Computed values

La-Ni compound La<sub>2</sub>Ni<sub>3</sub> (space group Cmce, orthorhombic) by DFT-r2SCAN => unscreened plasma energy of free electrons 2.89 eV, least unscreened plasma energy over polarisations 2.70 eV, lowest plasmon 9.24 eV, plasmonic quality −ε1/ε2 at 633 nm 0.11, sunlight absorbed by an opaque piece 40 %, daylight through a 10 nm film 19 %
barium gadolinium oxide (Ba<sub>2</sub>GdO<sub>4</sub>) (space group I4/mmm, tetragonal) by DFT-r2SCAN => unscreened plasma energy of free electrons 2.27 eV, least unscreened plasma energy over polarisations 1.14 eV, lowest plasmon 1.46 eV, width of clear window above plasmon 0.16 eV, plasmonic quality −ε1/ε2 at 633 nm 1.6, sunlight absorbed by an opaque piece 68 %
Zr-Ir-Ga compound Zr<sub>2</sub>Ir<sub>3</sub>Ga (space group P6<sub>3</sub>/mmc, hexagonal) by DFT-r2SCAN => unscreened plasma energy of free electrons 3.47 eV, least unscreened plasma energy over polarisations 3.19 eV, lowest plasmon 17.91 eV, plasmonic quality −ε1/ε2 at 633 nm 0.06, sunlight absorbed by an opaque piece 40 %, daylight through a 10 nm film 19 %
La2Ag3Au4 (space group Fmmm) by DFT-r2SCAN => unscreened plasma energy of free electrons 3.92 eV, least unscreened plasma energy over polarisations 3.73 eV, lowest plasmon 9.87 eV, plasmonic quality −ε1/ε2 at 633 nm 0.50, sunlight absorbed by an opaque piece 40 %, daylight through a 10 nm film 37 %
Sr-Pd-Ga compound SrPd<sub>3</sub>Ga<sub>9</sub> (space group C2/m, monoclinic) by DFT-r2SCAN => unscreened plasma energy of free electrons 4.45 eV, least unscreened plasma energy over polarisations 4.20 eV, lowest plasmon 13.96 eV, plasmonic quality −ε1/ε2 at 633 nm 0.47, sunlight absorbed by an opaque piece 29 %, daylight through a 10 nm film 16 %
lanthanum tin antimonide (LaSn<sub>2</sub>Sb) (space group P4/mmm, tetragonal) by r2SCAN+rVV10 => unscreened plasma energy of free electrons 7.19 eV, least unscreened plasma energy over polarisations 6.49 eV, lowest plasmon 13.81 eV, plasmonic quality −ε1/ε2 at 633 nm 0.69, sunlight absorbed by an opaque piece 26 %, daylight through a 10 nm film 21 %
Sc-Ga-Sn compound Sc<sub>2</sub>GaSn<sub>3</sub> (space group I4<sub>1</sub>/amd, tetragonal) by DFT-r2SCAN => unscreened plasma energy of free electrons 4.56 eV, least unscreened plasma energy over polarisations 2.93 eV, lowest plasmon 14.49 eV, plasmonic quality −ε1/ε2 at 633 nm 0.21, sunlight absorbed by an opaque piece 35 %, daylight through a 10 nm film 21 %
barium zinc gallium germanide (Ba<sub>2</sub>Zn<sub>3</sub>GaGe<sub>4</sub>) (space group P-4m2, tetragonal) by DFT-r2SCAN => unscreened plasma energy of free electrons 4.36 eV, least unscreened plasma energy over polarisations 0.89 eV, lowest plasmon 12.40 eV, sunlight absorbed by an opaque piece 43 %, daylight through a 10 nm film 20 %, width of hyperbolic range 0.77 eV